DFT results

| Compound | System | Functional | Remark | Result |
|---|---|---|---|---|
| Ru(EtCp)2 adsorbed on Ru(10-15) precovered with 5.9 O per nm² | surface cell area 1.69 nm² | rev-vdW-DF2 | the layer rearranges into a higher form than its reference, and a lower one may exist; an adsorbate's ring lies on the surface, and has nearly left its metal; an adsorbed state may be short-lived; the search may have missed a lower arrangement of the layer | shortest bond from adsorbate Ru to surface Ru 2.56 Å; shortest bond from adsorbate C to surface Ru 2.19 Å; longest C-C bond length within the adsorbate 1.54 Å; longest Ru-C bond length within the adsorbate 2.31 Å; Ru-H bond length within the adsorbate 1.90 Å; C-H bond length within the adsorbate 1.16 Å |
| Ru(PF3) adsorbed on the Al/Ru-terminated RuAl(110) surface | - | rev-vdW-DF2 | - | shortest bond from adsorbate Ru to surface Ru 2.29 Å; shortest bond from adsorbate Ru to surface Al 2.60 Å; Ru-P bond length within the adsorbate 2.25 Å; F-P bond length within the adsorbate 1.58 Å |